BaVC [P4/nmm, #129] / r2SCAN / site magnetic moment (max.): 0.09 Bohr magnetons / volume magnetization μ0M: 0.01 T / magnitude of the spin polarization at the Fermi level: 11 %